| Compound | Case | Theory | Remark | log10 of the first-order rate constant for reaction of the adsorbed species, in s⁻¹, at 250 °C |
|---|---|---|---|---|
| amorphous SiO2 surface bearing 4.1 OH groups per nm² | reaction O-H* + HfCp(NMe2)3 → O-Hf(NMe2)3* + CpH (HfCp(NMe2)3 = (cyclopentadienyl)tris(dimethylamido)hafnium), 1.45 nm² cell, gas at 10 Pa | transition-state theory on rev-vdW-DF2//r²SCAN+rVV10 | this method missed its lab check on sticking probabilities; a lower path may exist; one patch of a glass that a learned potential made; the slab has a lower form; with estimated vibrations | -3.8 |